amorphous indium gallium zinc oxide with an atomic ratio of In:Ga:Zn = 1:1:4, In atom (with a share of the trapped electrons; neighbours O at 2.10, 2.12, 2.13, 2.28 and 2.44 Å; nearest metal In at 3.20 Å; 2.17 Å from the defect) at an O vacancy (charge 0; the missing O was bonded to 2 In and 2 Zn; nearest metals In at 1.8 Å, In at 2.2 Å, Zn at 2.4 Å, Zn at 3.0 Å and Zn at 3.4 Å) | HSE06 on r2SCAN geometries (remark: such values missed their lab check, which had only other elements; a learned potential made the glass; it may ionize in a larger cell) | quadrupole coupling C_Q of ¹¹⁵In: 235 MHz | field-gradient asymmetry η: 0.66